First-principles data

## RhMo<sub>2</sub>Ta<sub>3</sub> (space group No. 123)
DFT-r2SCAN results
remark: metallic, and in good metals electrons carry most of the heat
electronic thermal conductivity by Wiedemann Franz at 300 K: 28 W/(m K)
bulk over shear modulus: 3.21
longitudinal sound speed: 4.95 km/s
transverse sound speed: 2.32 km/s
mean sound speed: 2.61 km/s
Debye temperature: 306 K
minimum lattice thermal conductivity: 0.83 W/(m K)

## AlAu<sub>2</sub>La<sub>8</sub> (space group No. 44)
DFT-r2SCAN results
interband ε2 (0.5 eV): 84
interband ε2 (0.75 eV): 56
interband ε2 (1 eV): 46
interband ε2 (1.25 eV): 40
interband ε2 (1.5 eV): 34
interband ε2 (2 eV): 23

## Ni<sub>2</sub>ZrLaP<sub>2</sub> (space group No. 164)
DFT-r2SCAN results
colour CIELAB (L*): 70
colour CIELAB (a*): 0.00
colour CIELAB (b*): 0.00
colour CIELAB (C*): 0.00

## Sr2BiCmO6 (space group P21/c)
DFT-HSE06 results
calculated band gap: 2.43 eV

## SrRu4B4 (space group P42/n)
DFT-r2SCAN results
electrons per atom (filled shells, Ru 4d): 7.2
band centre from the Fermi level (filled shells, Ru 4d): -2.97 eV
electrons per atom (filled shells, B 2p): 2.4
band centre from the Fermi level (filled shells, B 2p): -4.00 eV

## RuCo<sub>3</sub> (space group No. 139)
DFT-r2SCAN results
colour CIELAB (L*): 83
colour CIELAB (a*): -1
colour CIELAB (b*): 4
colour CIELAB (C*): 4

## Mg<sub>3</sub>Li<sub>2</sub>F<sub>8</sub> (space group No. 64)
DFT-HSE06 results
calculated least direct gap: 9.42 eV
calculated band gap with spin-orbit coupling: 9.34 eV

## CoMn<sub>3</sub> (space group No. 71)
DFT-r2SCAN results
colour CIELAB (L*): 79
colour CIELAB (a*): -4
colour CIELAB (b*): 1
colour CIELAB (C*): 4

## Rh<sub>4</sub>Ba<sub>2</sub>Si<sub>5</sub> (space group No. 63)
DFT-r2SCAN results
colour CIELAB (L*): 75
colour CIELAB (a*): 0.00
colour CIELAB (b*): 0.00
colour CIELAB (C*): 0.00

## TcRb<sub>2</sub>Cl<sub>2</sub>F<sub>4</sub> (space group No. 12)
DFT-r2SCAN results
quadrupole coupling size (Tc): 31.0 MHz
highest NQR line (Tc): 5.15 MHz
field gradient Vzz (Cl): 14.4 ×10²¹ V/m²
field gradient's asymmetry (Cl): 0.05
quadrupole coupling size (Cl): 28.5 MHz
highest NQR line (Cl): 14.2 MHz

## ZrAc<sub>2</sub>Tl<sub>2</sub>Se<sub>6</sub> (space group No. 12)
r2SCAN+rVV10 results
electrons per atom (filled shells, Tl 6s): 1.9
band centre from the valence band top (filled shells, Tl 6s): -4.45 eV
electrons per atom (filled shells, Tl 6p): 0.9
electrons per atom (filled shells, Ac 6d): 1.8
electrons per atom (filled shells, Ac 5f): 0.4
band centre from the valence band top (filled shells, Ac 5f): -2.45 eV

## Cu3ZnGe (space group R-3m)
DFT-r2SCAN results
volume: 13.9 Å³/atom